Formula; Space group; Case; Method; Remark; Result; experiment
AlTaO4; Pbcn; -; PBE0@PBE; -; calculated E_gap 5.98 eV; -
CuPt-ordered In0.5Al0.5P; -; (11-20) slab, 4.1 Å film; PBE; -; surface formation energy 0.54 J/m²; -
cubic BaSnO3; -; neutral vacancy on the Ba sublattice, 40-atom cell, from the pure elements; MS2; doubtful: it includes the strain energy of another functional's geometry; energy of formation 9.49 eV; -
monoclinic ordered Ga0.2Al0.8Sb; Cm; neutral vacancy on the Sb sublattice (next to 3 Al and 1 Ga), 50-atom cell; r2SCAN; -; "mean radial shift ⟨Δr⟩ of the defect's first neighbours (negative if inward) -0.412 Å; largest displacement of a host atom 0.592 Å"; -
α-SnO; P4/nmm; sheet, 1 layer; LDA; -; EA 2.47 eV; SnO (P4/nmm): electron affinity = 3.8 eV (printed film about 4 nm thick, UPS)
CoAl; Pmmn; (100) surface, 9.4 Å film; PBE; -; net magnetic moment μ 0.21 Bohr magnetons per atom; -
AlCu; R-3m; -; PBE+D3; -; density of states N(E) averaged over approximately E_F ± 0.4 eV 0.315 states/eV per atom; -
Pt2GeSi; Pmma; neutral Ge-on-Pt antisite (next to 2 Ge and 4 Si), 32-atom cell, from the pure elements; PET-OMat-S (machine-learned potential); -; energy of formation 2.82 eV; -
face-centered cubic Pd; -; neutral O interstitial, 27-atom cell; PBEsol; doubtful; density of states N(E) averaged over approximately E_F ± 0.4 eV 1.546 states/eV per atom; -
NiGa2S4; -; Sn dopant on a Ga site in a sheet, 1 in 8; PBE; not the ground state; "unit-cell parameter a 3.685 Å; separation of the outermost nuclei along the surface normal 9.116 Å; mean dopant–neighbour distance over the 4 closest atoms 2.546 Å; relative variation of the area per atom 1.210 %"; -
rhombohedral ordered Mg0.5Zn0.5O; R-3m; (11-20) slab, 7.5 Å film; PBEsol; -; EA 3.77 eV; -
InGa3Se3S; P3m1; neutral S-on-Ga antisite (next to 1 Ga and 3 Se), 32-atom cell; PBE+D3(BJ); -; "net spin magnetisation per cell 1 μB; max. atomic spin moment m_s 0.261 μB"; -